harmonic transition-state theory on optB88-vdW//rev-vdW-DF2 gives *CH₃C(C)C(CH₂)CH₃ → *CH₃C(CH₂)C(C)CH₂ + *H over Ru(101̄5) (remark: the same calculation in rev-vdW-DF2 missed its lab check on barriers) a log10 of the rate constant of the forward reaction in s⁻¹ at 200 °C of 11.5, a log10 of the rate constant of the forward reaction in s⁻¹ at 300 °C of 11.7, a log10 of the rate constant of the forward reaction in s⁻¹ at 400 °C of 11.9 and a 300 °C reverse rate constant per site at unit coverages, log10(k/s⁻¹) of 7.2.